Task: estimate the HSE06 on r2SCAN geometries result for InN (P63mc) with Sn on 6.25% of the In sites (2.0×10²¹ cm⁻³) (periodic array of neutral dopants, at the undoped r2SCAN lattice, no spin-orbit coupling) (remark: not checked against measurements).
Answer: n/ND 1 and calculated EC − EV of the undoped host 0.668 eV

Q: What does DFT (r2SCAN) give for Ti-doped InGaZnO4 (R3m, 25% of Zn sites substituted, 3.1×10²¹ cm⁻³) (crystalline, Ga and Zn in distinct layers, ordered neutral dopants, lattice constants fixed at pristine r2SCAN values, dopant site symmetry m, SOC neglected) (remark: not checked against measurements; another form is close in energy, and other methods may prefer it; one dopant per cell can't show mixed charge states)?
A: The n/ND is 1.

Q: What does LAK on r2SCAN geometries give for rutile GeO2 (P42/mnm) doped with Ta on 2.08% of the Ge sites (7.5×10²⁰ cm⁻³) (neutral dopants arranged periodically, fixed undoped r2SCAN cell, without spin-orbit interaction) (remark: not checked against measurements; one dopant per cell can't show mixed charge states; dopant states pin the Fermi level, so the carrier count is an estimate)?
A: The n/ND is 0.04.

Q: What does DFT (r2SCAN) give for Ti-substituted In2O3 (Ia-3, 1.56% of In atoms replaced, dopant density 4.8×10²⁰ cm⁻³) (neutral dopant in a periodic supercell, site coordinated by 6 O, undoped r2SCAN lattice parameters, site symmetry 2, without SOC) (remark: not checked against measurements; another form is close in energy, and other methods may prefer it)?
A: The n/ND is 1.